[transition-state theory on ωB97M-V//r²SCAN+rVV10] fluorine-functionalized amorphous HfO2 at a coverage of 6.7 F/nm², reaction [C4H9S]* + Ru(tmm)(CO)3 → [C4H9S]Ru(tmm)(CO)2* + CO (Ru(tmm)(CO)3 = tricarbonyl(trimethylenemethane)ruthenium) at a full inhibitor layer of butanethiol (bound by BuSH + F* → C4H9S* + HF; 4.2 per nm²), less one molecule per cell,, 1.19 nm² supercell, gas pressure 10 Pa (remark: not checked against measurements; an unconfirmed saddle; one patch of a glass that a learned potential made; the separated products may be too high; the slab has a lower form; with estimated vibrations): lg(r_net / s⁻¹) per site, competing pathways excluded, T = 150 °C = -14.2, lg(r_net / s⁻¹) per site, competing pathways excluded, T = 250 °C = -11.7, lg(r_net / s⁻¹) per site, competing pathways excluded, T = 350 °C = -9.9
[transition-state theory on rev-vdW-DF2//r²SCAN+rVV10] (110) face of molybdenum with a half monolayer of atomic oxygen adsorbed in threefold hollow positions (2×1 periodicity), reaction [C4H9S]* + MoCl5 → Cl* + [C4H9S]MoCl4 at a full inhibitor layer of butanethiol (bound by BuSH → C4H9S* + ½ H2; 5.0 per nm²), 1.82 nm² supercell, gas pressure 10 Pa (remark: not checked against measurements; an unconfirmed saddle; each molecule is taken to wait as the bound ion; the adsorbed precursor is ionized, so this holds only at about one per cell; the separated products may be too high; with estimated vibrations): lg(r_net / s⁻¹) per site, competing pathways excluded, T = 250 °C = -5.4, lg(r_net / s⁻¹) per site, competing pathways excluded, T = 400 °C = -4.4, lg(r_net / s⁻¹) per site, competing pathways excluded, T = 550 °C = -3.7
[transition-state theory on optB88-vdW//r²SCAN+rVV10] amorphous Al2O3 with 7.2 OH/nm², reaction [C6H5FN]* + MoCl5 → Cl* + [C6H5FN]MoCl4 at a full inhibitor layer of FC6H4NH2 (bound by FC6H4NH2 + OH* → C6H5NF* + H2O; 3.6 per nm²), 1.11 nm² supercell, gas pressure 10 Pa (remark: not checked against measurements; from a constrained structure, not a true saddle; in the adsorbed product the ligand only bridges to the surface; one patch of a glass that a learned potential made; the adsorbed precursor is ionized, so this holds only at about one per cell; the constraint may raise the top; the slab has a lower form; with estimated vibrations): lg(r_net / s⁻¹) per site, competing pathways excluded, T = 250 °C = -8.2, lg(r_net / s⁻¹) per site, competing pathways excluded, T = 400 °C = -6.9, lg(r_net / s⁻¹) per site, competing pathways excluded, T = 550 °C = -6.1
[transition-state theory on r²SCAN+rVV10] bare W(110), reaction MoO2Br2 → MoO2Br* + Br*, 1.13 nm² cell, gas at 10 Pa (remark: this method missed its lab check on sticking probabilities; a higher saddle may lie on the way; a lower, reacted state exists; the product can fall back, so it assumes a further step that takes 1 s; the saddle may be that of another motion): lg(r_net / s⁻¹) per site, competing pathways excluded, T = 150 °C = 1.0, lg(r_net / s⁻¹) per site, competing pathways excluded, T = 250 °C = 0.8, lg(r_net / s⁻¹) per site, competing pathways excluded, T = 350 °C = 0.6, lg(r_net / s⁻¹) per site, competing pathways excluded, T = 450 °C = 0.5
[transition-state theory on rev-vdW-DF2//r²SCAN+rVV10] wz-CoO(0001) with 5.7 bridging OH nm⁻², as a model of the native oxide on cobalt, reaction C3H9Si* + H2 → C3H10Si + H* at a full inhibitor layer of (dimethylamino)trimethylsilane (bound by SiMe3(NMe2) + H* → SiC3H9* + C2H7N; 2.8 per nm²), 1.40 nm² supercell, gas pressure 10 Pa (remark: r2SCAN+rVV10 missed its lab check on layers' densities and losses; this method nearly closes the oxide's gap; with estimated vibrations): lg(r_net / s⁻¹) per site, competing pathways excluded, T = 150 °C = -14.6, lg(r_net / s⁻¹) per site, competing pathways excluded, T = 250 °C = -11.3, lg(r_net / s⁻¹) per site, competing pathways excluded, T = 350 °C = -9.0, lg(r_net / s⁻¹) per site, competing pathways excluded, T = 450 °C = -7.3
[transition-state theory on ωB97M-V//r²SCAN+rVV10] Si0.5Ge0.5(100) with OH on the Si end and H on the Ge end of each dimer, placed on alternate sides of the row, reaction O-H* + Ru(tmm)(CO)3 → O-Ru(CO)3(tmm·H)* (Ru(tmm)(CO)3 = tricarbonyl(trimethylenemethane)ruthenium), 1.22 nm² supercell, gas pressure 10 Pa (remark: r2SCAN+rVV10 missed its lab check on sticking probabilities; a lower path may exist; one random arrangement of the alloy; the product can fall back, so it assumes a further step that takes 1 s; the saddle covers only part of the step; the saddle may be that of another motion): lg(r_net / s⁻¹) per site, competing pathways excluded, T = 150 °C = -9.1, lg(r_net / s⁻¹) per site, competing pathways excluded, T = 250 °C = -8.1, lg(r_net / s⁻¹) per site, competing pathways excluded, T = 350 °C = -9.0, lg(r_net / s⁻¹) per site, competing pathways excluded, T = 450 °C = -9.7
[transition-state theory on rev-vdW-DF2//r²SCAN+rVV10] disordered RuO2 layer on Ru(0001), with 3.8 OH per nm² (a model of ruthenium's native oxide), carrying the product of O-H* + MoOCl4 → O-MoOCl3* + HCl, reaction MoOCl3* + H2 → MoHOCl2* + HCl, 1.57 nm² supercell, gas pressure 10 Pa (remark: not checked against measurements; its electronic state is in doubt; one patch of a glass that a learned potential made): lg(r_net / s⁻¹) per site, competing pathways excluded, T = 150 °C = -9.3, lg(r_net / s⁻¹) per site, competing pathways excluded, T = 250 °C = -7.1, lg(r_net / s⁻¹) per site, competing pathways excluded, T = 350 °C = -5.6, lg(r_net / s⁻¹) per site, competing pathways excluded, T = 450 °C = -4.5
[transition-state theory on rev-vdW-DF2//r²SCAN+rVV10] Ru(0001) surface covered by a quarter monolayer of oxygen on hcp sites in a (2×2) pattern, reaction Ru(EtCp)2 → C14H17Ru* + H* (by C-H scission, on the surface's metal atoms; Ru(EtCp)2 = bis(ethylcyclopentadienyl)ruthenium) at a full inhibitor layer of (dimethylamino)trimethylsilane (bound by SiMe3(NMe2) → SiC3H9* + C2H6N*; 1.1 per nm²), less one molecule per cell,, 1.76 nm² supercell, gas pressure 10 Pa (remark: not checked against measurements; assumes that the H is carried off; with estimated vibrations): lg(r_net / s⁻¹) per site, competing pathways excluded, T = 150 °C = 4.2, lg(r_net / s⁻¹) per site, competing pathways excluded, T = 250 °C = 4.1, lg(r_net / s⁻¹) per site, competing pathways excluded, T = 350 °C = 4.1
[transition-state theory on rev-vdW-DF2//r²SCAN+rVV10] Cu(111) (clean surface), reaction Ru(chd)(CO)3 → Ru(CO)3* + chd* (Ru(chd)(CO)3 = tricarbonyl(1,3-cyclohexadiene)ruthenium) at a full inhibitor layer of pyridine (bound by pyridine → C5H4N* + ½ H2; 4.7 per nm²), 1.48 nm² supercell, gas pressure 10 Pa (remark: not checked against measurements; a surface atom is drawn up, over an unknown barrier; from a constrained structure, not a true saddle; the final products' energy is unknown; with estimated vibrations): lg(r_net / s⁻¹) per site, competing pathways excluded, T = 150 °C = -37.2, lg(r_net / s⁻¹) per site, competing pathways excluded, T = 250 °C = -30.1, lg(r_net / s⁻¹) per site, competing pathways excluded, T = 350 °C = -25.3
[transition-state theory on r²SCAN+rVV10] native oxide of molybdenum, modeled as amorphous MoO3 with 4.1 OH per nm², reaction O-H* + Ru(EtCp)2 → O-Ru(EtCp)* + EtCpH (Ru(EtCp)2 = bis(ethylcyclopentadienyl)ruthenium) at a full inhibitor layer of 3-hexyne (bound by hexyne + H* → C6H11*; 2.7 per nm²), less one molecule per cell,, 1.46 nm² supercell, gas pressure 10 Pa (remark: not checked against measurements; an unconfirmed saddle; one patch of a glass that a learned potential made; the separated products may be too high; with estimated vibrations): lg(r_net / s⁻¹) per site, competing pathways excluded, T = 150 °C = -17.3, lg(r_net / s⁻¹) per site, competing pathways excluded, T = 250 °C = -14.2, lg(r_net / s⁻¹) per site, competing pathways excluded, T = 350 °C = -12.1
[transition-state theory on optB88-vdW//r²SCAN+rVV10] bare TiN(100), reaction [C2F3O2]* + Mo(CO)6 → [C2F3O2]Mo(CO)5* + CO at a full inhibitor layer of CF3COOH (bound by CF3COOH → C2O2F3* + ½ H2; 5.6 per nm²), less one molecule per cell,, 1.78 nm² cell, gas at 10 Pa (remark: not checked against measurements; from a constrained structure, not a true saddle; the final products' energy is unknown; with estimated vibrations): lg(r_net / s⁻¹) per site, competing pathways excluded, T = 150 °C = -51.8, lg(r_net / s⁻¹) per site, competing pathways excluded, T = 250 °C = -42.3, lg(r_net / s⁻¹) per site, competing pathways excluded, T = 350 °C = -35.8
[transition-state theory on optB88-vdW//r²SCAN+rVV10] SiOCH, modeled as methylated amorphous SiO2 with 2.8 Si-CH3 and 1.4 OH per nm², reaction O-H* + Ru(tmm)(CO)3 → O-Ru(CO)3(tmm·H)* (Ru(tmm)(CO)3 = tricarbonyl(trimethylenemethane)ruthenium) at a full inhibitor layer of (tert-butyl)(dimethylamino)dimethylsilane (bound by SiMe2(tBu)(NMe2) + H* → SiC6H15* + C2H7N; 0.7 per nm²), 1.45 nm² supercell, gas pressure 10 Pa (remark: not checked against measurements; one patch of a glass that a learned potential made; the product can fall back, so it assumes a further step that takes 1 s; the slab may have a lower form; with estimated vibrations): lg(r_net / s⁻¹) per site, competing pathways excluded, T = 150 °C = -15.7, lg(r_net / s⁻¹) per site, competing pathways excluded, T = 250 °C = -15.4, lg(r_net / s⁻¹) per site, competing pathways excluded, T = 350 °C = -15.1
[transition-state theory on optB88-vdW//r²SCAN+rVV10] a-WO3 with 4.1 OH/nm² (W native oxide model), reaction O-H* + MoCl5 → O-MoCl4* + HCl at a full inhibitor layer of ethanol (bound by EtOH + OH* → C2H5O* + H2O; 3.4 per nm²), less one molecule per cell,, 1.46 nm² supercell, gas pressure 10 Pa (remark: not checked against measurements; a lower path may exist; from a constrained structure, not a true saddle; one patch of a glass that a learned potential made; the products lie above the transition state; with estimated vibrations): lg(r_net / s⁻¹) per site, competing pathways excluded, T = 250 °C = -2.4, lg(r_net / s⁻¹) per site, competing pathways excluded, T = 400 °C = -1.4, lg(r_net / s⁻¹) per site, competing pathways excluded, T = 550 °C = -0.8
[transition-state theory on optB88-vdW//r²SCAN+rVV10] β-Si3N4(0001) with 6.0 OH and 6.0 NH per nm², carrying the product of O-H* + Ru(PhEt)(Et-chd) → O-Ru(PhEt)(Et-chd·H)*, reaction Ru(PhEt)(Et-chd·H)* + H2 → RuH(PhEt)(Et-chd·H)* + H* (with that H on an atom that held the fragment), 1.50 nm² supercell, gas pressure 10 Pa (remark: not checked against measurements; a by-product's leaving isn't counted; a lower path may exist; a product has no bond to the surface, and might desorb; other bonds change too; the product can fall back, so it assumes a further step that takes 1 s; the slab has a lower form; with estimated vibrations): lg(r_net / s⁻¹) per site, competing pathways excluded, T = 150 °C = -7.0, lg(r_net / s⁻¹) per site, competing pathways excluded, T = 250 °C = -5.4, lg(r_net / s⁻¹) per site, competing pathways excluded, T = 350 °C = -6.1, lg(r_net / s⁻¹) per site, competing pathways excluded, T = 450 °C = -6.9
[transition-state theory on r²SCAN+rVV10] 4H-SiC(0001), with one H on each top Si atom, reaction RuO4 → RuO3(H)* + O(H)* (in which its Ru-O bond parts, with what it took from the surface in brackets), 0.98 nm² cell, gas at 10 Pa (remark: this method missed its lab check on sticking probabilities; a structure isn't fully relaxed; on the hexagonally stacked one of this polytype's two terraces): lg(r_net / s⁻¹) per site, competing pathways excluded, T = 150 °C = -8.8, lg(r_net / s⁻¹) per site, competing pathways excluded, T = 250 °C = -4.8, lg(r_net / s⁻¹) per site, competing pathways excluded, T = 350 °C = -2.1, lg(r_net / s⁻¹) per site, competing pathways excluded, T = 450 °C = -0.6
[transition-state theory on optB88-vdW//r²SCAN+rVV10] GaN(0001) with every outermost Ga atom capped, 75% by OH and 25% by H2O, reaction O-H* + MoCl5 → O-MoCl4* + HCl, 1.05 nm² supercell, gas pressure 10 Pa (remark: r2SCAN+rVV10 missed its lab check on sticking probabilities; a higher saddle may lie on the way; a lower, reacted state exists; includes a surface proton's move; other bonds change too; the polar slab has an unscreened field; the slab has a lower form): lg(r_net / s⁻¹) per site, competing pathways excluded, T = 150 °C = -0.6, lg(r_net / s⁻¹) per site, competing pathways excluded, T = 250 °C = 1.9, lg(r_net / s⁻¹) per site, competing pathways excluded, T = 350 °C = 2.6, lg(r_net / s⁻¹) per site, competing pathways excluded, T = 450 °C = 1.8
[transition-state theory on r²SCAN+rVV10] Co(0001) (clean surface), reaction CoCp(CO)2 → Co(CO)2* + C5H5* (CoCp(CO)2 = dicarbonyl(cyclopentadienyl)cobalt) at a full inhibitor layer of (dimethylamino)trimethylsilane (bound by SiMe3(NMe2) → SiC5H14N* + ½ H2; 2.0 per nm²), 1.47 nm² supercell, gas pressure 10 Pa (remark: not checked against measurements; a higher saddle may lie on the way; no saddle was found; other bonds change too; the inhibitors move aside, over an unknown barrier; the product can fall back, so it assumes a further step that takes 1 s; the products lie above the transition state; with estimated vibrations): lg(r_net / s⁻¹) per site, competing pathways excluded, T = 150 °C = -8.8, lg(r_net / s⁻¹) per site, competing pathways excluded, T = 250 °C = -7.0, lg(r_net / s⁻¹) per site, competing pathways excluded, T = 350 °C = -6.2
[transition-state theory on r²SCAN+rVV10] hydroxylated wurtzite ZnO(0001) (5.6 bridging OH/nm²), reaction Ru(tmm)(CO)3 → Ru(tmm)(CO)2* + CO (Ru(tmm)(CO)3 = tricarbonyl(trimethylenemethane)ruthenium) at a full inhibitor layer of (dimethylamino)trimethylsilane (bound by SiMe3(NMe2) + H* → SiC3H9* + C2H7N; 2.8 per nm²), less one molecule per cell,, 1.44 nm² supercell, gas pressure 10 Pa (remark: not checked against measurements; from a constrained structure, not a true saddle; the polar slab has an unscreened field; with estimated vibrations): lg(r_net / s⁻¹) per site, competing pathways excluded, T = 150 °C = -12.1, lg(r_net / s⁻¹) per site, competing pathways excluded, T = 250 °C = -10.0, lg(r_net / s⁻¹) per site, competing pathways excluded, T = 350 °C = -8.6
[transition-state theory on rev-vdW-DF2//r²SCAN+rVV10] 2×1 reconstruction of Si(100) with one NH2 and one H coadsorbed on each dimer and NH2 at the same end of every dimer in a row, reaction N-H* + HfCp(NMe2)3 → N-Hf(NMe2)3* + CpH (HfCp(NMe2)3 = (cyclopentadienyl)tris(dimethylamido)hafnium), 1.18 nm² supercell, gas pressure 10 Pa (remark: this method missed its lab check on sticking probabilities; a higher saddle may lie on the way; crowded by its periodic images; with estimated vibrations): lg(r_net / s⁻¹) per site, competing pathways excluded, T = 150 °C = -14.8, lg(r_net / s⁻¹) per site, competing pathways excluded, T = 250 °C = -13.0, lg(r_net / s⁻¹) per site, competing pathways excluded, T = 350 °C = -11.7, lg(r_net / s⁻¹) per site, competing pathways excluded, T = 450 °C = -10.8
[transition-state theory on optB88-vdW//r²SCAN+rVV10] clean CoSi2(111) whose top three atomic planes are Si, Co and Si, in that order, reaction HfCl4 → HfCl3* + Cl* at a full inhibitor layer of (dimethylamino)trimethylsilane (bound by SiMe3(NMe2) → SiC5H14N* + H*; 2.7 per nm²), 1.10 nm² supercell, gas pressure 10 Pa (remark: not checked against measurements; a surface atom is drawn up, over an unknown barrier; from a constrained structure, not a true saddle; the product can fall back, so it assumes a further step that takes 1 s; the top may be a constrained point on the way into the layer; with estimated vibrations): lg(r_net / s⁻¹) per site, competing pathways excluded, T = 150 °C = -17.8, lg(r_net / s⁻¹) per site, competing pathways excluded, T = 250 °C = -16.9, lg(r_net / s⁻¹) per site, competing pathways excluded, T = 350 °C = -16.3
[transition-state theory on optB88-vdW//r²SCAN+rVV10] amorphous TiO2 with 4.1 OH/nm², functionalized by O-H* + MoOCl4 → O-MoOCl3* + HCl, reaction MoOCl3* + H2 → MoHOCl2* + HCl, 1.46 nm² supercell, gas pressure 10 Pa (remark: not checked against measurements; an unconfirmed saddle; one patch of a glass that a learned potential made; with estimated vibrations): lg(r_net / s⁻¹) per site, competing pathways excluded, T = 150 °C = -6.6, lg(r_net / s⁻¹) per site, competing pathways excluded, T = 250 °C = -4.3, lg(r_net / s⁻¹) per site, competing pathways excluded, T = 350 °C = -2.8, lg(r_net / s⁻¹) per site, competing pathways excluded, T = 450 °C = -1.7